{"formula": "HoTbTl2S4", "sg": "P2/m", "xc": "r2SCAN+rVV10", "volume [Å³ per atom]": 25.6}